Calculated properties

We ran r2SCAN on cubic Ag2Sc6CO (#225) and found that its Sc 3d PDOS at E_F (states/eV/Sc atom) is 0.89, its Ag 4d PDOS at E_F (states/eV/Ag atom) is 0.067, its C 2p PDOS at E_F (states/eV/C atom) is 0.029 and its O 2p PDOS at E_F (states/eV/O atom) is 0.015. We ran r2SCAN on tetragonal CuPd15Fe4 (#123) and found that its Fe 3d PDOS at E_F (states/eV/Fe atom) is 0.40, its Pd 4d PDOS at E_F (states/eV/Pd atom) is 0.59 and its Cu 3d PDOS at E_F (states/eV/Cu atom) is 0.25.